Calculated properties

When the reaction cyclo[CH(SiH)CHCHCHCH]* → cyclo[CH(Si)CHCHCHCH]* + H* on Si-terminated hexagonal MoSi2(10-11) is calculated with optB88-vdW//rev-vdW-DF2 (remark: the same calculation in rev-vdW-DF2 missed its lab check), the activation energy from the adsorbed reactant is 0.18 eV.
When the gas-phase ligand exchange Mo(CH2CHCH2)Cp(CO)2 + BH3 → MoHCp(CO)2 + BH2CH2CHCH2 is calculated with PBE0-D3(BJ)//ωB97X-D3(BJ) (remark: not checked against measurements), the ΔH_rxn at 298 K is 126.0 kJ mol⁻¹.